Simulation summary

Crystal  Symmetry  System  Method  Remark  Result
BaSr2As2  P-3m1  O-on-As substitution (O_As)  r²SCAN+rVV10 with HSE06 band edges  -  no. of unpaired e⁻ (charge +1) 0.00; no. of unpaired e⁻ (charge 0) 1
Ti5TaC5  C2/m  (20-1) face, terminated by Ti3C2 over Ti  DFT (r2SCAN)  -  WF 3.9 eV
AgTaS3  Cmcm  (021) surface, ending in half a plane of Ag over S  DFT (r2SCAN)  -  outward displacement of the outermost Ag atoms relative to the slab centre -1.27 Å
Cd3BeTe4  P-43m  Be vacancy defect (Vac_Be), at the chemical potential limit most favorable to the defect  r²SCAN+rVV10 with HSE06 band edges  further charges may be stable  defect formation energy with EF halfway between the VBM and CBM 0.43 eV
C12H10Cl3N2Sb  P-1  (001) face, terminated by Cl over H2Cl, from the bulk band edges  r²SCAN+rVV10  -  E_vac − E_CBM 4.2 eV
Gd3RuO7  Cmc21  neutral Ru vacancy, Ru-rich  DFT (r2SCAN)  -  defect formation energy without geometry optimisation 11.08 eV; total moment difference (final − initial) 0.0 μB
Heusler Fe2VGa  -  (111) face, terminated by half a layer of Fe over V and, on the other side, terminated by half a layer of Fe over Ga  DFT (r2SCAN)  -  average surface energy 2.47 J/m^2; average tensile surface stress (τ11 + τ22)/2 1.0 N/m
boron nitride  -  P hopping between interstitial positions, zinc-blende, 1+ charge state  RPA+ on r²SCAN's orbitals  At the highest saddle the closed shell isn't the lowest electronic state; this method missed its lab check  Em (3D) 4.05 eV